formula; space group; system; theory; remark; result; measured
ordered Cd0.75Hg0.25Te; No. 8; -; DFT (PBEsol); -; formation energy -0.30 eV/atom; -
anhydrous sodium sulfate-V; -; (0 1 0) surface, 7.1 Å thick layer; WC; -; theoretical band gap 4.69 eV; -
ordered In0.5Al0.5N; No. 122; (1 1 0) surface, 6.6 Å thick layer; DFT (PBEsol); -; electron affinity 4.34 eV; -
V2MnFe; No. 123; (1 1 0) surface, 6.0 Å thick layer; DFT (PBEsol); doubtful; "mean distance to the nearest neighbour 2.396 Å; distance between the film's outermost nuclei 4.098 Å; shortest distance between two atoms 2.336 Å"; -
Ga4Al2P3SbAs2; No. 8; -; SCAN; doubtful: it includes the strain energy of another functional's geometry; formation energy -0.42 eV/atom; -
β-gallia; No. 12; (1 0 0) surface, 11.9 Å thick layer; GLLB-SC; -; theoretical band gap 4.62 eV; bulk Ga2O3 (β, C2/m): optical gap = 4.7 eV (single crystal, (100) face, UV transmission)
Na2ClBr; R-3m; (11-20) surface, 4.0 Å film; DFT (LDA); -; "mean distance to the nearest neighbour 2.627 Å; distance between the film's outermost nuclei 2.348 Å; shortest distance between two atoms 2.588 Å"; -
B3N2P; P3m1; -; DFT (PBEsol); -; "lattice constant a 2.763 Å; lattice constant c 6.936 Å"; -
cobalt diiodide; No. 164; two-dimensional (2D) nanosheet, 1L nanosheet; rev-vdW-DF2; -; net magnetic moment 0.33 μB/atom; -
LaNiSi; No. 109; (1 1 0) surface, 4.4 Å thick layer; PW91; doubtful: it includes the strain energy of another functional's geometry; surface energy 1.27 J/m2; -
SnPb3O4; I4mm; sheet, 1 layer; rev-vdW-DF2; -; "mean distance to the nearest neighbour 2.272 Å; height between the outermost atoms 2.487 Å; lattice constant a 5.573 Å"; -
In4NP2As; R3m; -; DFT (PBEsol); -; elastic constant C44 25.51 GPa; -
V2SbTeS; No. 11; -; r²SCAN+SOC; -; density of states within about 0.2 eV of the Fermi level 0.546 states/eV per atom; -
In3Sb2P; No. 119; -; WC; doubtful: it includes the strain energy of another functional's geometry; energy of mixing from InSb and InP in the F-43m structure 41.81 meV/atom; -
InGaAsSb; R3m; (11-20) surface, 8.8 Å film; DFT (PBE); -; electron affinity 4.01 eV; -
HfV2C3; No. 71; -; PET-OMat-S (machine-learned potential); -; formation energy -0.54 eV/atom; -
ordered Ta0.5Nb0.5P2; No. 8; (0 1 0) surface, 9.7 Å thick layer; DFT (PBEsol); -; work function 4.51 eV; -
ordered GaP0.4As0.6; No. 44; -; DFT (r2SCAN); -; volume 21.7 Å³/atom; -
ordered Hf0.5Zr0.5WN2O2; No. 8; -; BLYP; doubtful: it includes the strain energy of another functional's geometry; formation energy -2.00 eV/atom; -
aluminium; -; thin (111)-oriented layer, thickness of about 9 Å, with substitution of the outermost Al by In; PBEsol+SOC; -; work function 3.84 eV; -
ordered In0.4Al0.6P0.4As0.6; No. 160; -; DFT (PBEsol); -; "theoretical widest gap near the Fermi level 0.890 eV; theoretical gap between filled and empty levels 0.890 eV"; -
carbon; -; substitutional P impurity (P_C) in a sheet, doped with 12.5% phosphorus; DFT (PBE); -; "height between the outermost atoms 0.735 Å; mean distance from the doped site to its 3 nearest neighbours 1.732 Å; change in area per atom 8.076 %"; -
rock-salt zirconium monocarbide; No. 225; (0 0 1) surface, 9.3 Å thick layer; DFT (PBEsol); -; "mean distance to the nearest neighbour 2.284 Å; distance between the film's outermost nuclei 6.984 Å; shortest distance between two atoms 2.238 Å"; -
MnCoS2; No. 166; -; DFT (PBEsol); -; "density of states within about 0.2 eV of the Fermi level 0.729 states/eV per atom; mean Fermi velocity 3.164 10⁵ m/s; spin polarisation near the Fermi level -45.38 %; largest spin moment on one atom 3.667 μB"; -
Ta3WN4; No. 44; -; MACE-MPA-0 (machine-learned potential); -; bulk modulus 355 GPa; -
HfSiO4; I41md; -; DFT (r2SCAN); doubtful: the cell and its end members may not have kept one structure; energy of mixing from SiO2 and HfO2 in the P42/mnm structure 174.5 meV/atom; -
ScTaGa2As2; No. 22; -; DFT (PBE); -; volume 17.3 Å³/atom; -
L12 PdCu3; -; (1 1 1) surface, 8.6 Å thick layer; DFT (PBE); -; "mean distance to the nearest neighbour 2.597 Å; distance between the film's outermost nuclei 6.457 Å; shortest distance between two atoms 2.581 Å"; -
ilmenite-type LN; -; (10-11) surface, 17.3 Å thick layer; HSE06@PBE; -; theoretical smallest direct gap 5.603 eV; bulk LiNbO3 (R3c): smallest direct gap = 4.0 eV (single crystal, 298 K, direct transition)
L12 ZrIr3; No. 221; -; DFT (PBEsol); doubtful: it includes the strain energy of another functional's geometry; formation energy -0.69 eV/atom; -
Ba2SrPt3Sb3; No. 155; -; DFT (r2SCAN); -; "density of states within about 0.4 eV of the Fermi level 0.510 states/eV per atom; highest zone-centre vibration of the computed cell 189.5 cm⁻¹; energy of mixing from BaPtSb and SrPtSb in the P-6m2 structure 11.43 meV/atom"; -
Mg2BeCd2Te5; No. 8; As-on-Te substitution (As_Te) (site 3 of 5), 1 out of 15; DFT (PBEsol); doubtful: it includes the strain energy of another functional's geometry; substitution energy 1.59 eV; -